clean Cu(100), recoil ejection of Cu from the surface, kick 25° from the outward normal at a random open azimuth to the Cu atom, which has 8 Cu-Cu bonds to the surface and is outermost, 1.01 nm² cell at 0 K, one trajectory after a recoil of 6.872 eV by r²SCAN molecular dynamics (remark: may be off, as the trajectory didn't conserve energy well) -> outward z-displacement of Cu at time 117.27 fs 3.55 Å, outward z-displacement of Cu at time 146.77 fs 4.05 Å, outward z-displacement of Cu at time 177.78 fs 4.51 Å
nitrided 4H-SiC/SiO2 stack with (0001) and (000-1) interfaces, C atom (bonded to 4 Si at 1.79 to 1.86 Å; 2.7 Å from the defect's centre; 1.6 Å into the 4H-SiC from the interface at the Si face (0001) of 4H-SiC) at interstitial H (charge 0; spin moment 1 μB; 1.1 Å into the amorphous SiO2 from the interface at the Si face (0001) of 4H-SiC) in a stack by HSE06 ΔSCF (remark: atoms' shifts narrowly missed their lab check; one small model of the interface; the mean of any spin-split line) -> ΔBE(C 1s) vs. the interior average of defect-free 4H-SiC -0.73 eV